Calculated properties

Within RPBE at r2SCAN's lattice, the Ga-B pair (Ga<sub>Si</sub>–B<sub>Si</sub>) in diamond cubic Si (C3v-symmetric defect, net charge 0) (remark: the structure may be metastable in r2SCAN; the ground state's spin is unsure; the structure changed as it relaxed) is found to have a mean bond length d_B–Si from the defect B to its 3 nearest Si atoms (64-atom host supercell, 1×1×1 k-mesh) of 2.044 Å.